When Al₅O₃N₃ in #25 is calculated with r2SCAN, the calculated band gap is 4.16 eV. When ZnNiP2O7 in P21/c is calculated with r2SCAN+U, the calculated band gap is 4.32 eV. We ran HSE06 on Ga₆CsSb₇ in #4 and found that its calculated band gap is 1.01 eV. When AlCr₂Si₃ in #99 is calculated with r2SCAN, the calculated band gap is 0.00 eV. When Gd2Y2O4TeF2 in I4/mmm is calculated with HSE06, the calculated band gap is 2.05 eV. When Bi₃CsGe₂As₆O₂₄ in #147 is calculated with HSE06, the calculated band gap is 4.12 eV. When SrSbO3 in R-3 is calculated with HSE06, the calculated band gap is 2.10 eV. When Sc2Si3O9 in P-1 is calculated with an optimally tuned hybrid, the calculated band gap is 8.05 eV.